Calculated properties

Formula  Space group  System  Theory  Remark  Result
clean Ir(111) surface  -  C atom (bonded to H, 2 C and Ir; one of 6 alike) of intact adsorbed (1,3-cyclohexadiene)(methylcyclopentadienyl)iridium, areal coverage of 0.98 per square nanometer  r2SCAN on r2SCAN+rVV10 geometries  partly dissociated, with a bond stretched by over 18%  Bader effective charge of carbon in the ground state -0.08 e; final-state Bader charge of C, including the core-hole charge -1.13 e; ΔN_Bader of the adsorbate (core-hole state minus ground state, overestimates charge transfer) 0.85; difference between the highest and lowest initial-state C 1s shifts of like atoms 0.37 eV
Si₀.₅Ge₀.₅(100)-(2×1) slab whose dimer atoms each carry one H  -  C atom (in C5H13AlO; bonded to H, O and 2 C) of reacted AlMe2(OiPr) (inserted into a surface Ge-Si bond), areal coverage of 0.82 per square nanometer  r2SCAN on r2SCAN+rVV10 geometries  one random arrangement of the alloy; other products may be lower  Bader effective charge of carbon in the ground state 0.40 e
Mo(110) with half a monolayer of O adsorbed at three-fold hollows in a (2×1) pattern  -  C atom (bonded to F and 2 C; one of 2 alike) of intact adsorbed hexafluorobutadiene, areal coverage of 0.89 per square nanometer  r2SCAN on r2SCAN+rVV10 geometries  a bond of the surface opens  Bader effective charge of carbon in the ground state 0.64 e; final-state Bader charge of C, including the core-hole charge -0.48 e; ΔN_Bader of the adsorbate (core-hole state minus ground state, overestimates charge transfer) 0.68; difference between the highest and lowest initial-state C 1s shifts of like atoms 0.05 eV
4H-carborundum  -  Bᵢ, 4H polytype, charge +1, atom: C with 1 B at 1.74 Å and 4 Si at 1.93 to 1.97 Å, 1.7 Å from the defect  r2SCAN  -  ground-state partial charge on carbon from Bader analysis -2.77 e; Bader charge difference Δq of C (defective minus pristine crystal) -0.04 e
BN  F-43m  C on B's site, charge +1, atom: C with 4 N at 1.51 Å, part of the defect  r2SCAN  -  ground-state partial charge on carbon from Bader analysis 1.17 e
bare Al(111)  -  C atom (bonded to 3 H and O) of intact adsorbed MeOH, coverage 0.91 per nm²  r2SCAN on r2SCAN+rVV10 geometries  -  Bader effective charge of carbon in the ground state 0.42 e; final-state Bader charge of C, including the core-hole charge -0.71 e; ΔN_Bader of the adsorbate (core-hole state minus ground state, overestimates charge transfer) 0.55
InGaZnO₄ (amorphous, 6.9 surface OH per nm²)  -  C atom (in C6H18N3Ti; bonded to 3 H and N; one of 6 alike) of the adsorbed product of the step O-H* + Ti(NMe2)4 → O-Ti(NMe2)3* + HNMe2, areal coverage of 0.86 per square nanometer  r2SCAN on r2SCAN+rVV10 geometries  one small patch, and a learned potential made the glass; the surface is metastable, as it has a lower form; the product may have lower forms  Bader effective charge of carbon in the ground state 0.38 e; final-state Bader charge of C, including the core-hole charge -0.75 e; ΔN_Bader of the adsorbate (core-hole state minus ground state, overestimates charge transfer) 0.15; difference between the highest and lowest initial-state C 1s shifts of like atoms 0.48 eV
clean W(110) surface  -  C atom (in C8H22MoN4; bonded to 2 H and N, and to W of the surface) of reacted Mo(NMe2)4 (split into C8H22MoN4 (on W) and 2 × H (on W)), areal coverage of 0.88 per square nanometer  r2SCAN on r2SCAN+rVV10 geometries  other products may be lower  Bader effective charge of carbon in the ground state -0.01 e; final-state Bader charge of C, including the core-hole charge -0.83 e; ΔN_Bader of the adsorbate (core-hole state minus ground state, overestimates charge transfer) 0.81
bare Cu(111)  -  C atom (in C3H11AlN; bonded to 3 H and N; one of 3 alike) of reacted AlH3(NMe3) (split into C3H11AlN (on Cu) and H (on Cu)), coverage 1.14 per nm²  r2SCAN on r2SCAN+rVV10 geometries  other products may be lower  Bader effective charge of carbon in the ground state 0.25 e; difference between the highest and lowest initial-state C 1s shifts of like atoms 0.28 eV
dried amorphous SiO2, with strained, exposed Si and 1.4 free OH per nm²  -  C atom (bonded to 2 H, N and C) of intact adsorbed BuNH2, coverage 0.69 per nm²  r2SCAN on r2SCAN+rVV10 geometries  one small patch, and a learned potential made the glass; the surface is metastable, as it has a lower form  Bader effective charge of carbon in the ground state 0.29 e; final-state Bader charge of C, including the core-hole charge -0.77 e; ΔN_Bader of the adsorbate (core-hole state minus ground state, overestimates charge transfer) 0.10
bare RuAl(110)  -  C atom (bonded to 3 H and C; 4.0 Å above the adsorbate-free surface's top heavy atom) of intact adsorbed Si(OEt)4, coverage 1.00 per nm²  r2SCAN on r2SCAN+rVV10 geometries  at best metastable, as a reacted form is lower; the hole is probably overscreened in this small cell; a charge-transfer final state, so the main line may lie higher  final-state Bader charge of C, including the core-hole charge -1.09 e; ΔN_Bader of the adsorbate (core-hole state minus ground state, overestimates charge transfer) 0.49
amorphous HfO2 with 6.7 OH per nm²  -  C atom (bonded to 2 H, O and C) of intact adsorbed BuOH, coverage 0.84 per nm²  r2SCAN on r2SCAN+rVV10 geometries  one small patch, and a learned potential made the glass  Bader effective charge of carbon in the ground state 0.51 e; final-state Bader charge of C, including the core-hole charge -0.58 e; ΔN_Bader of the adsorbate (core-hole state minus ground state, overestimates charge transfer) 0.14
clean Ru(0001) surface  -  C atom (bonded to 3 H and C; one of 3 alike) of intact adsorbed GaEt3, areal coverage of 0.99 per square nanometer  r2SCAN on r2SCAN+rVV10 geometries  at best metastable, as a reacted form is lower  Bader effective charge of carbon in the ground state 0.00 e; final-state Bader charge of C, including the core-hole charge -1.10 e; ΔN_Bader of the adsorbate (core-hole state minus ground state, overestimates charge transfer) 0.51
dimerized Si(100) (2×1) fully covered by OH/H pairs, one per dimer, with the OH groups in line along one side of the row  -  C atom (in C4F5; bonded to 2 F and C; 1.9 Å above the adsorbate-free surface's top heavy atom) of reacted hexafluorobutadiene (split into C4F5 (on Si) and F (on Si)), areal coverage of 0.85 per square nanometer  r2SCAN on r2SCAN+rVV10 geometries  other products may be lower; less sure, as electrons probably drifted into a level that the hole pulls down  final-state Bader charge of C, including the core-hole charge 0.24 e; ΔN_Bader of the adsorbate (core-hole state minus ground state, overestimates charge transfer) 0.19
bare TiN(100) surface  -  C atom (in C9H17HfN2; bonded to 3 H and N; one of 4 alike) of the adsorbed product of the step HfCp(NMe2)3 → Hf(C5H5)(NMe2)2* + NMe2*, areal coverage of 0.86 per square nanometer  r2SCAN on r2SCAN+rVV10 geometries  the program warned about the relaxation's electronic state; the product may have lower forms  Bader effective charge of carbon in the ground state 0.32 e; difference between the highest and lowest initial-state C 1s shifts of like atoms 0.38 eV
bare MgO(100) surface  -  C atom (bonded to 2 H, N and C; one of 4 alike) of intact adsorbed Zr(NEtMe)4, areal coverage of 0.71 per square nanometer  r2SCAN on r2SCAN+rVV10 geometries  -  Bader effective charge of carbon in the ground state 0.37 e; final-state Bader charge of C, including the core-hole charge -0.73 e; ΔN_Bader of the adsorbate (core-hole state minus ground state, overestimates charge transfer) 0.12; difference between the highest and lowest initial-state C 1s shifts of like atoms 0.52 eV